First-principles data

BN [F-43m], interstitial B, charge 0, spin 1/2, about C2v symmetry, nucleus: B with 4 N at 1.52 to 1.57 Å, 4.51 Å from the atom with the most spin, mean of 4 alike / HSE06 (remark: in a test radical the isotropic part was over 25% off the all-electron value) / principal ¹¹B hyperfine coupling constant of smallest magnitude: 4.42 MHz / principal ¹¹B hyperfine coupling constant with the second-largest absolute value: 4.64 MHz / ¹¹B hyperfine tensor eigenvalue of largest magnitude: 6.61 MHz / core-polarization contribution to the ¹¹B isotropic hyperfine coupling constant: -0.34 MHz
wurtzite GaN [P63mc], B on Ga's site next to a vacancy of Ga, charge -1, spin 1, about C1 symmetry, nucleus: B with 4 N at 1.60 to 1.66 Å, part of the defect, 1.6 Å from the atom with the most spin / HSE06 (remark: in a test radical the isotropic part was over 25% off the all-electron value) / principal ¹¹B hyperfine coupling constant of smallest magnitude: -8.70 MHz / principal ¹¹B hyperfine coupling constant with the second-largest absolute value: -12.5 MHz / ¹¹B hyperfine tensor eigenvalue of largest magnitude: -13.3 MHz / core-polarization contribution to the ¹¹B isotropic hyperfine coupling constant: 1.12 MHz
silicon, (B_{Si} + V_{Si}) complex, charge 0, spin 1/2, about Cs symmetry, nucleus: B with 3 Si at 2.03 to 2.04 Å, part of the defect, 4.37 Å from the atom with the most spin / HSE06 (remark: in a test radical the isotropic part was over 25% off the all-electron value) / principal ¹¹B hyperfine coupling constant of smallest magnitude: 0.10 MHz / principal ¹¹B hyperfine coupling constant with the second-largest absolute value: 0.26 MHz / ¹¹B hyperfine tensor eigenvalue of largest magnitude: 1.89 MHz / core-polarization contribution to the ¹¹B isotropic hyperfine coupling constant: -0.36 MHz
4H-SiC [P63mc], B on Si's site next to B on Si's site, 4H polytype, charge -1, spin 1/2, on the hexagonal site of Si and the hexagonal site of Si, about C1 symmetry, nucleus: B with 3 C at 1.65 to 1.66 Å, part of the defect, 2.5 Å from the atom with the most spin / HSE06 (remark: in a test radical the isotropic part was over 25% off the all-electron value) / principal ¹¹B hyperfine coupling constant of smallest magnitude: 2.67 MHz / principal ¹¹B hyperfine coupling constant with the second-largest absolute value: -6.87 MHz / ¹¹B hyperfine tensor eigenvalue of largest magnitude: -6.89 MHz / core-polarization contribution to the ¹¹B isotropic hyperfine coupling constant: -1.96 MHz
beta-silicon nitride [P6_3/m], (B_{Si} + C_{N}) complex, charge +1, spin 1/2, on the N site with 3 Si at a mean 1.73 Å, about C1 symmetry, nucleus: B with 3 N at 1.47 to 1.50 Å, part of the defect, 2.72 Å from the atom with the most spin / HSE06 (remark: in a test radical the isotropic part was over 25% off the all-electron value) / principal ¹¹B hyperfine coupling constant of smallest magnitude: 0.81 MHz / principal ¹¹B hyperfine coupling constant with the second-largest absolute value: -1.78 MHz / ¹¹B hyperfine tensor eigenvalue of largest magnitude: -2.23 MHz / core-polarization contribution to the ¹¹B isotropic hyperfine coupling constant: 0.66 MHz